First-principles data

Task: estimate the HSE06@PBE result for hexagonal InGaO3 (+1.5% strain applied along the [0001] axis).
Answer: calculated lowest direct band-gap energy E_dir 3.312 eV
In the lab, unstrained InGaO3 (β-Ga2O3 type, C2/m) shows a band gap of 3.3 eV (approximate).

Task: estimate the DFT (r2SCAN) result for MgY2GeS6 (P-6m2).
Answer: calculated Eg 0.0 eV

Task: estimate the rev-vdW-DF2 result for W2SnMoSe4Te4 (Cm) (under biaxial strain of +2% in the (100) plane).
Answer: electronic DOS in a window of about ±0.4 eV centered on the Fermi energy 0.257 states/eV per atom, E_strain 7.793 meV per atom and average in-plane stress (tensile positive) 2.505 GPa

Q: What does DFT (PBE) give for Y2GeSiO7 (C2/m) (C2/m ordered phase, 100% dissimilar pairs)?
A: The effective mass of electrons is 0.49 m_e.